Simulation summary

crystal & system & method & remark & Sc(film)–Cu(electrode) contacts per unit interface area [per nm²] & minimum distance between Sc in the film and Cu in the electrode [angstrom] & mean contact distance between the film's scandium and the electrode's copper atoms [angstrom] \\
\hline
(0001)-oriented wurtzite Ga$_{0.67}$Sc$_{0.33}$N between shorted (111)-oriented copper electrodes & 8 cation layers, ordered alloy with the minority cation in zigzag chains, fcc Cu electrodes strained to the film's in-plane lattice, abrupt interfaces, single domain, at the interface P points away from & r2SCAN+rVV10 & not checked against measurements & 15.3 & 2.72 & 3.12 \\